Computed values

r2SCAN+rVV10 gives a neutral O atom on N's site in H-covered GaN(000-1) (H on three top atoms in four, 1.05 nm² cell) (remark: this method missed its lab check; its electronic state is in doubt; the polar slab has an unscreened field) a segregation energy from the fifth atomic layer to the top atomic layer (a threefold site) (negative if favourable) of -0.82 eV.